Calculations on a trivalent silicon defect bonded to three oxygen atoms near the interface of SiO2 on the polar faces of 4H-SiC (4.6 Å into the amorphous SiO2 from interface 1, the Si face, (0001), of 4H-SiC against SiO2, total charge 0, reaction: Si• + HF → Si-F + H) with r²SCAN+rVV10 (remark: one path at one site in one model; the released atom ends up bonded, not free; an end point may not be fully relaxed; not checked against measurements) yield an EFS relative to neutral DB + HF(g) of -3.66 eV and a ΔE_rxn (separated reactants → separated products) of -1.11 eV.
Calculations on Si_2O≡Si dangling bond near the Si(001)/HfO2 interface (0.4 Å into the Si from interface 1, the upper (001) face of Si against HfO2, total charge 0, reaction: Si• + HF → Si-F + H) with HISS (remark: one path at one site in one model; the released atom ends up bonded, not free; an end point may not be fully relaxed; not checked against measurements) yield an EFS relative to neutral DB + HF(g) of -0.91 eV and a ΔE_rxn (separated reactants → separated products) of -0.27 eV.
Calculations on a Ge dangling bond (backed by two Ge and one O) near the interface of SiO2 on Ge(001) (0.6 Å into the Ge from interface 1, total charge 0, reaction: Ge• + HF → Ge-F + H) with DFT-HSE06 (remark: one path at one site in one model; the released atom ends up bonded, not free; not checked against measurements) yield an EFS relative to neutral DB + HF(g) of 0.52 eV and a ΔE_rxn (separated reactants → separated products) of 1.07 eV.